| crystal | space group | method | result |
|---|---|---|---|
| W9Se6S11 | C2/m | r2SCAN+rVV10 | volume 19.4 Å³/atom |
| Ga₁₂BaO₁₉ (101̄0) | P6₃mc | r²SCAN | ionization energy 4.89 eV |
| LaSrTe₂ | P4/mmm | r2SCAN+rVV10 | bulk modulus 49 GPa |
| ZnCdCa₃As₂Se₂ | R3m | r²SCAN | bulk modulus 56 GPa |